{"formula": "GaAl₂P₃", "sg": "I-4m2, no. 119", "case": "+2.4% uniaxial strain along [001]", "xc": "r2SCAN meta-GGA", "energy relative to the unstrained structure [meV/atom]": 3.570, "σ (uniaxial, tension positive) [GPa]": 2.421}
{"formula": "MgTa₂C", "sg": "P6₃/mmc, no. 194", "xc": "r2SCAN meta-GGA", "formation energy per atom [eV per atom]": -0.37}
{"formula": "AuCoS₂", "sg": "R-3m, no. 166", "xc": "r2SCAN meta-GGA", "θD^el [K]": 322.6}
{"formula": "MoSi2-type Ti2Pd", "sg": "I4/mmm", "case": "-1.5% uniaxial strain along [100]", "xc": "PBEsol+SOC", "near-Fermi-level density of states (DOS, window half-width ≈ 0.2 eV) [states/eV per atom]": 0.673, "Fermi velocity averaged over the Fermi surface [10⁵ m/s]": 3.875}